Simulation summary

[RPBE + transition-state theory with r2SCAN vibrations] palladium silicide (Pd2Si) (P-62m), exactly stoichiometric (remark: the same calculation in r2SCAN missed its lab check on diffusion in compounds; the vibrations may not be converged with the k-points; a lower path may exist; may depend on the cell's size; the crystal distorts easily, so it may depend on the cell; may be far off, as the crystal is nearly unstable): log10 of the mass-transport (not tracer) diffusion coefficient of Si in cm²/s at 100 °C in the basal plane = -40.7, log10 of the mass-transport (not tracer) diffusion coefficient of Si in cm²/s at 300 °C in the basal plane = -27.9, log10 of the mass-transport (not tracer) diffusion coefficient of Si in cm²/s at 400 °C in the basal plane = -24.3